Simulation summary

formula & case & method & remark & thermodynamic threshold energy at 0 K [eV] \\
\hline
the gas-phase dissociative ionization e⁻ + MeSH → CH2SH⁺ + H + 2 e⁻ & parent molecule: methanethiol & PBE0-D3(BJ)//ωB97X-D3(BJ) & not checked against measurements & 11.55 \\
the gas-phase dissociative electron attachment e⁻ + InMe(dmp) → InMe + dmp⁻ & dmp: 3-dimethylaminopropyl & r²SCAN-D4//ωB97X-D3(BJ) & not checked against measurements & 1.62 \\
dissociative attachment of a free electron to MoHCl$_{4}$ (gas phase, products MoCl$_{4}$⁻ and H) & - & ωB97M-V//ωB97X-D3(BJ) & not checked against measurements & -1.69 \\
the gas-phase dissociative electron attachment e⁻ + TaFCl3 → TaFCl2 + Cl⁻ & - & CCSD(T)//ωB97X-D3(BJ) & not checked against measurements; a ground state's spin is unsure & 0.65 \\
ZrF⁺ + H + 2e⁻ channel in electron ionization of gaseous ZrHF & - & CCSD(T)//ωB97X-D3(BJ) & not checked against measurements & 9.69 \\
the gas-phase dissociative ionization e⁻ + TeCl(NEtMe) → TeCl + NEtMe⁺ (rearranged) + 2 e⁻ & - & r²SCAN-D4//ωB97X-D3(BJ) & not checked against measurements & 7.14 \\
gas-phase ion-pair formation e⁻ + Sb(OEt) → Sb⁻ + OEt⁺ (rearranged) + e⁻ & - & PBE0-D3(BJ)//ωB97X-D3(BJ) & not checked against measurements & 7.72 \\
the gas-phase dissociative electron attachment e⁻ + MeOCH2CH2OMe → CH3OCH2CH2⁻ (as loosely held pieces) + OCH3 & parent molecule: 1,2-dimethoxyethane & B2GP-PLYP-D3(BJ)//ωB97X-D3(BJ) & not checked against measurements & 2.45 \\
ionizing electron–Rh(CO)(PF$_{3}$) collision in the gas phase that yields the Rh(CO) cation, a neutral PF$_{3}$ fragment and 2 free electrons & - & PBE0-D3(BJ)//ωB97X-D3(BJ) & not checked against measurements & 9.41 \\
the gas-phase dissociative ionization e⁻ + GeMe2(CF3) → GeMe2⁺ + CF3 + 2 e⁻ & - & r²SCAN-D4//ωB97X-D3(BJ) & not checked against measurements & 9.86 \\
gas-phase dissociative ionization e⁻ + Si(CH2SiMe3)Cl3 → Si(CH2SiMe3)Cl2⁺ + Cl + 2 e⁻ & - & r²SCAN-D4//ωB97X-D3(BJ) & not checked against measurements & 11.41 \\
the gas-phase dissociative ionization e⁻ + AsH2Ph → AsH2 + Ph⁺ + 2 e⁻ & - & ωB97M-V//ωB97X-D3(BJ) & not checked against measurements & 11.18 \\